DFT results

Crystal & Symmetry & Case & Theory & Remark & Result \\
\hline
lithium vanadium molybdenum oxide (Li2VMoO4) & C2/m, No. 12 & (010)-oriented surface, slab thickness = 4.1 Å & PBEsol & - & net magnetization 0.08 μB/atom \\
ScNbSe2Te2 & Pmn2_1, No. 31 & free-standing 2D crystal, 1 ML & PBE+D3(BJ) & doubtful & density of states within about 0.2 eV of the Fermi energy 0.363 states/eV per atom \\